c-Si, oxygen–platinum defect pair (O_{i}–Pt_{Si}), charge -1, spin 1/2, about Cs symmetry, nucleus: Si with 4 Si at 2.35 to 2.37 Å, 3.81 Å from the atom with the most spin, mean of 2 alike | PBEsol on HSE06 geometries (remark: not a gapped ground state in this method; sensitive to the k-mesh) | spin density integrated over the atom's Voronoi cell: 0.025 electrons
the gas-phase ion-pair formation e⁻ + CoMe(CO)2 → CoMe(CO)⁻ + CO⁺ + e⁻ | CCSD(T)//ωB97X-D3(BJ) (remark: not checked against measurements) | thermochemical reaction threshold ΔE(0 K): 13.50 eV
Al5W (space group P6322, #182), off-stoichiometric, +0.2 at.% Al | PBEsol + transition-state theory with r2SCAN vibrations (remark: the same calculation in r2SCAN missed its lab check on diffusion in compounds; a lower path may exist) | E_a(D_f.u., ⊥ c, 300 °C) for net transport of whole formula units, non-tracer: 4.93 eV | log10[D_f.u. (cm² s⁻¹)] for net mass transport, not tracer diffusion, at 100 °C, ⊥ c: -68.0 | log10[D_f.u. (cm² s⁻¹)] for net mass transport, not tracer diffusion, at 300 °C, ⊥ c: -44.8 | log10[D_f.u. (cm² s⁻¹)] for net mass transport, not tracer diffusion, at 400 °C, ⊥ c: -38.3
amorphous multicomponent oxide with In, Ga and Zn cations in a mole ratio of 1:1:4, Zn atom (bonded to 4 O at 1.96 to 1.99 Å), defect-free, melt-quenched sample 3 | r2SCAN with semicore states (remark: such values missed their lab check; a learned potential made the glass) | nuclear quadrupole coupling constant C_Q of ⁶⁷Zn: 14.7 MHz
bare W(110) surface, reaction [C2H5S]* + MoCl5 → Cl* + [C2H5S]MoCl4 at a full inhibitor layer of ethanethiol (bound by EtSH → C2H5S* + ½ H2; 6.1 per nm²), A = 1.48 nm² per cell | r2SCAN+rVV10 | transition-state Mo–S distance (reacting atoms): 2.62 Å | transition-state Mo–Cl distance (reacting atoms): 2.97 Å | transition-state Cl–W distance (reacting atoms): 2.44 Å
decomposition of adsorbed RuCl2(CO)3 to adsorbed RuCl2(CO)2 and adsorbed CO on the Ru(0001) surface | RPBE//rev-vdW-DF2 (remark: this method puts whole depositions too far uphill) | energy of reaction with all species adsorbed separately: -0.65 eV
amorphous In-Ga-Zn oxide (In:Ga:Zn = 5:1:6), Zn atom (neighbours O at 1.98, 2.00, 2.02 and 2.07 Å; nearest metal Zn at 2.71 Å; 1.96 Å from the defect) at an O vacancy (charge +1; the missing O was bonded to 1 In, 1 Ga and 2 Zn; nearest metals Ga at 1.9 Å, In at 2.0 Å, Zn at 2.0 Å, Zn at 2.8 Å and Zn at 2.9 Å) | LAK on r2SCAN geometries (remark: not checked against measurements; a learned potential made the glass; it may ionize in a larger cell; the isotropic part lacks core polarization; this form is never the stable one in HSE06) | a_iso(⁶⁷Zn): 25.2 MHz | ⁶⁷Zn hyperfine coupling A_xx (smallest-magnitude principal value): 21.0 MHz | intermediate-magnitude principal component of the zinc-67 hyperfine interaction: 22.5 MHz | ⁶⁷Zn hyperfine principal value (largest in magnitude): 32.1 MHz
solid Zn(C8H11N2)(tBu) (C8H11N2 has SMILES CC(C)N=Cc1ccc[n-]1), molecular crystal in the P21/c structure, primitive cell of 4 formula units | rev-vdW-DF2 | volumetric mass density: 1.352 g/cc | lattice parameter along the unique axis: 8.752 Å
Rh2Si (space group Pnma, #62), missing rhodium atom | DFT-r2SCAN (remark: not checked against measurements) | migration volume along b: 0.5 Å^3 | ν_0 (Vineyard), b-axis hop: 12 THz | modulus of the imaginary phonon frequency at the saddle-point configuration, jump along [010]: 2.2 THz
Ca + Sr system (two neutral atoms in free space), lowest-lying state found, central collision (b = 0), energy in the centre-of-mass frame | scalar-relativistic Hartree-Fock (remark: not checked against measurements) | turning-point distance for a collision energy of 1000 eV: 0.557 Å | turning-point distance for a collision energy of 3000 eV: 0.3822 Å
monoclinic HfO2 (space group P21/c), interstitial W, charge +3, spin 1/2, about C1 symmetry, nucleus: W with 7 O at 2.03 to 2.28 Å and 1 Hf at 2.52 Å, part of the defect and with the most spin | DFT-HSE06 (remark: transition-metal guests' couplings missed their lab check; much of the isotropic part may be the PAW potential's error; the PAW potential made test molecules' isotropic parts too large; the orbital term is left out, and may be large; the isotropic part lacks core polarization; in a test radical the isotropic part was over 25% off the all-electron value) | smallest-magnitude principal value of A(¹⁸³W): 22.5 MHz | ¹⁸³W A-tensor principal component with the second-largest absolute value: -48.1 MHz | ¹⁸³W principal hyperfine coupling constant of largest magnitude: -74.0 MHz
the aqueous equilibrium [CrO2(OH)2] ⇌ [CrO3(OH)]⁻ + H⁺ | PBE0-D3(BJ)/SMD//B3LYP-D4 with no outer waters and a literature proton hydration energy (remark: the same calculation in ωB97M-V/SMD missed its lab check; the method's mean absolute error on like measurements is 4.1 log units) | negative base-10 logarithm of the acid dissociation constant at 25 °C: -2.7